Computed values

zinc-blende GaP [F-43m], S on P's site next to S on P's site, charge +1, spin 1/2, about C2v symmetry, nucleus: P with 4 Ga at 2.35 to 2.39 Å, 2.39 Å from the atom with the most spin, mean of 2 alike by PBEsol on HSE06 geometries (remark: this charge is never the stable one; the isotropic part lacks core polarization; in a test radical the isotropic part was over 25% off the all-electron value) => isotropic component of the phosphorus-31 hyperfine tensor 92.7 MHz, axial hyperfine parameter b of phosphorus-31 (with A∥ = a + 2b) 15.2 MHz